Ni_4 cluster on monolayer MoTe<sub>2</sub>, best structure from the search, no reaction with the substrate; rev-vdW-DF2 (remark: the same calculation in r2SCAN+rVV10 missed its lab check; an atom lies within the surface; rests on an intact structure that is metastable against reacting with the surface; the program warned about an electronic state; the flat form isn't level); binding energy per atom against free atoms (positive if bound): 3.85 eV